BaGe₂IrRu(100) surface [I4̄m2], 17.1 Å film by HSE06 → work function 3.73 eV